First-principles data

formula  system  theory  remark  segregation energy E$_{seg}$ (zero: solute substituting in bulk NiSi, negative: bound) [eV]
Mg-for-Ni substitution at the (011) twin interface in MnP-type NiSi  solute on the Ni site 3.1 Å away from the interface plane, boundary area of 0.66 nm² per solute atom  DFT (r2SCAN)  not checked against measurements  0.00